Simulation summary

Crystal; Space group; Method; States at the Fermi level [per eV per atom]
MgZr2Mn; No. 123; r2SCAN; 0.67